Computed values

compound & system & theory & remark & result \\
\hline
unsupported 8-cation-layer HfO₂ (011) slab cleaved from the centrosymmetric orthorhombic Pbcn phase & pristine surface, indexed using lattice parameters 4.9, 5.7 and 5.2 Å & r2SCAN+rVV10 & not checked against measurements & cation Bader charge averaged over cation layer 1 on both sides (layer 1 = outermost) 2.56 e; cation Bader charge averaged over cation layer 2 on both sides (layer 1 = outermost) 2.63 e; cation Bader charge averaged over cation layer 3 on both sides (layer 1 = outermost) 2.66 e; cation Bader charge averaged over cation layer 4 on both sides (layer 1 = outermost) 2.66 e \\
T-phase (P42/nmc) ZrO₂ (101) film with 5 layers of metal ions and vacuum on both sides & indexed with a = 3.6 Å, b = 3.6 Å, c = 5.2 Å, 2 × (O → NH) per 45 Å² on each surface & r2SCAN+rVV10 & not checked against measurements & cation Bader charge averaged over cation layer 1 on both sides (layer 1 = outermost) 2.63 e; cation Bader charge averaged over cation layer 2 on both sides (layer 1 = outermost) 2.69 e; cation Bader charge averaged over cation layer 3 on both sides (layer 1 = outermost) 2.69 e \\
vacuum-separated Hf₀.₅Zr₀.₅O₂ (100) slab containing 6 cation planes and constructed from the non-centrosymmetric orthorhombic structure (space group Pca2_1) & polarization along the c axis, alternating Hf/Zr layers, coverage of 1 HF per 26 Å² on each surface & r2SCAN+rVV10 & not checked against measurements & avg. cation Bader charge, cation layer no. 1 from positive polar face 2.67 e; avg. cation Bader charge, cation layer no. 2 from positive polar face 2.67 e; avg. cation Bader charge, cation layer no. 3 from positive polar face 2.67 e; avg. cation Bader charge, cation layer no. 4 from positive polar face 2.67 e; avg. cation Bader charge, cation layer no. 5 from positive polar face 2.67 e; avg. cation Bader charge, cation layer no. 6 from positive polar face 2.67 e \\